Calculated properties

At the M06-SX level, ZrPbO$_{4}$ in I4$_{1}$md shows a computed bandgap of 3.00 eV. According to GGA-PBEsol, Zr$_{3}$ZnIn$_{2}$ in P4/mmm has an electronic density of states near the Fermi level (within about 0.4 eV) of 0.726 states/eV per atom. At the r2SCAN+rVV10 level, Zr$_{3}$S$_{2}$Se$_{4}$ in P$\bar{3}$m1 (-2% (0001) biaxial strain) shows a total energy per atom referenced to zero strain of 9.592 meV atom⁻¹ and a mean biaxial stress (tension positive) of -3.218 GPa. At the r²SCAN level, 1T-silicon ditelluride in P$\bar{3}$m1 (uniaxial strain ∥ [11$\bar{2}$0]: +2%) shows an electronic density of states near the Fermi level (within about 0.2 eV) of 0.384 states/eV per atom and an average band velocity magnitude at E$_{F}$ of 5.045 10⁵ m/s. At the HSE06+D3(BJ) level, AsSeBr in R3m (in the unit cell of SbSeBr) shows a computed E$_{g}$^dir of 1.719 eV. At the HSE level, MgIr$_{2}$Sn$_{2}$ in P$\bar{3}$m1 (-1.5% (11$\bar{2}$0) biaxial strain) shows a mean atomic volume of 18.3 A^3/atom. At the HSE level, Ba$_{2}$ZnIn$_{3}$ in Cm shows a computed bandgap of 0.00 eV. According to PET-OMAD-S (machine-learned potential), WMoRu$_{4}$Rh$_{2}$ in Amm2 has a Voigt–Reuss–Hill shear modulus of 152.8 GPa, a Young's modulus E in the Hill approximation of 390.9 GPa, a Poisson's ratio (Voigt–Reuss–Hill average) of 0.279, a speed of sound (longitudinal, polycrystalline) of 6.103 km s⁻¹, a transverse sound velocity v$_{t}$ of the polycrystalline aggregate of 3.377 km s⁻¹ and a Debye characteristic temperature from elastic data of 467.2 K. At the r²SCAN level, Li$_{2}$InBiCl$_{6}$ in R$\bar{3}$ shows a conduction-band effective mass of 0.83 mₑ. According to r²SCAN, potassium aurate (KAuO$_{2}$) in Cmcm (+0.75% (001) biaxial strain) (remark: without LO-TO splitting) has a highest phonon wavenumber at q = 0 (without LO–TO splitting) of 607 1/cm. According to r²SCAN, Sr$_{2}$NiCuSb$_{2}$ in P$\bar{6}$m2 (+1.2% (0001) biaxial strain) has a lowest zone-centre optic mode frequency (negative when imaginary) of 61.99 1/cm. At the PBEsol+D3(BJ) level, Mg$_{2}$Zn$_{2}$S$_{3}$Se in Pm (under uniaxial strain of +1.6% in the [010] direction, other dimensions fixed) shows a computed bandgap of 2.30 eV. According to r2SCAN+rVV10, wurtzite BeSe in P63mc has a mean atomic volume of 17.1 A^3/atom. According to PET-OMat-S (machine-learned potential), magnesium germanium nitride (MgGeN$_{2}$) in I$\bar{4}$2d (-1.2% (110) biaxial strain) has a mean atomic volume of 11.9 A^3/atom. According to r²SCAN, Si$_{2}$GeSn in R3m (P = 4 GPa) has a lattice parameter a of 4.004 angstrom, a lattice parameter c of 19.84 angstrom, a crystal density of 4.478 g/cm³, an average nearest-neighbour interatomic distance of 2.411 angstrom, a smallest first-neighbour distance of germanium of 2.354 angstrom and a first-shell Ge bond distance (max.) of 2.526 angstrom. According to GGA-PBEsol, Cu$_{2}$ZnSiSSe$_{3}$ in Cm has a computed bandgap of 0.58 eV. According to rev-vdW-DF2, Li2AgAl in F-43m has an electronic density of states near the Fermi level (within about 0.2 eV) of 0.328 states/eV per atom and an average band velocity magnitude at E$_{F}$ of 9.901 10⁵ m/s. According to PET-OMAD-S (machine-learned potential), RbAgTe in P4/nmm (remark: without LO-TO splitting) has a highest phonon wavenumber at q = 0 (without LO–TO splitting) of 115 1/cm. At the MACE-MPA-0 (machine-learned potential) level, Au5GaSb in P4/mmm shows an elastic modulus C$_{44}$ of 19.44 GPa, a Poisson's ratio (Voigt–Reuss–Hill average) of 0.457, a speed of sound (longitudinal, polycrystalline) of 2.814 km s⁻¹, a transverse sound velocity v$_{t}$ of the polycrystalline aggregate of 0.790 km s⁻¹ and a Debye characteristic temperature from elastic data of 99.39 K. At the GGA-PBEsol level, kesterite silver zinc tin sulfide (P = 2 GPa) (remark: without LO-TO splitting) shows a highest phonon wavenumber at q = 0 (without LO–TO splitting) of 345 1/cm. At the GGA-PBEsol level, VPt$_{5}$ in Cmmm (remark: without LO-TO splitting) shows a highest phonon wavenumber at q = 0 (without LO–TO splitting) of 220 1/cm. According to GGA-PBEsol, CaRuCoAs$_{2}$ in I$\bar{4}$m2 has a formation energy from the elements of -0.62 eV per atom. At the MS-B86bl level, RhB in I4/mmm shows a computed bandgap of 0.00 eV. According to GGA-PBEsol, CaZnCl$_{4}$ in I4$_{1}$/a has a formation energy from the elements of -1.81 eV per atom. At the GGA-PBEsol level, BaAgAl$_{3}$ in I4mm shows a B$_{0}$ of 60 GPa. According to DFT-LDA, La$_{3}$TaO$_{7}$ in C222$_{1}$ has a computed E$_{g}$^dir of 3.730 eV. Experimentally, La3TaO7 (orthorhombic weberite, Cmcm) has a band gap of 4.6 eV. At the PET-OMat-S (machine-learned potential) level, Ga$_{6}$PAs$_{3}$Sb$_{2}$ in P$\bar{4}$m2 shows a mean atomic volume of 25.3 A^3/atom. At the HSE level, Fr$_{6}$S$_{2}$IBr in P$\bar{6}$m2 shows a computed E$_{g}$^dir of 2.313 eV. At the BLYP level, V$_{2}$MoCr in Fm$\bar{3}$m shows a mean atomic volume of 13.9 A^3/atom. According to GGA-PBEsol, BaCdSnO$_{4}$ in Pmc2$_{1}$ has a Voigt–Reuss–Hill shear modulus of 40.64 GPa, a Young's modulus E in the Hill approximation of 104.7 GPa, a highest Γ-point phonon frequency of the simulation cell of 562.2 1/cm, an enthalpy of mixing ΔH$_{mix}$ from the Pbam end members Ba$_{2}$SnO$_{4}$ and Cd$_{2}$SnO$_{4}$ of 19.07 meV atom⁻¹, a Poisson's ratio (Voigt–Reuss–Hill average) of 0.288 and a speed of sound (longitudinal, polycrystalline) of 4.495 km s⁻¹. According to HSE, RuIr$_{2}$ in I4/mmm (in the unit cell of RuPt$_{2}$) has an electronic density of states near the Fermi level (within about 0.2 eV) of 0.699 states/eV per atom and an average band velocity magnitude at E$_{F}$ of 7.628 10⁵ m/s. At the Stillinger-Weber (force field) level, Zn$_{3}$HgSe$_{2}$STe in Pm shows a transverse sound velocity v$_{t}$ of the polycrystalline aggregate of 2.219 km s⁻¹ and a Debye characteristic temperature from elastic data of 254.1 K.